Computed values

1. Ni_Ta defect 4.6 Å below the Ta(110) surface: BEEF-vdW on rescaled rev-vdW-DF2 geometries (remark: the same calculation in rev-vdW-DF2 missed its lab check on pure metals) E_f(Ni_Ta) referenced to solid Ta and FM bulk Ni 0.03 eV
2. In in place of one Ru atom in the top plane of the Ru(10-10) surface: r2SCAN+rVV10 on rescaled rev-vdW-DF2 geometries (remark: the same calculation in rev-vdW-DF2 missed its lab check on pure metals) substitutional incorporation energy (In source: gaseous InH3 minus 3/2 H2, Ru sink: crystalline Ru) -3.63 eV, E_seg (vs. equivalent site 4.6 Å deep, negative when this site is preferred) -2.56 eV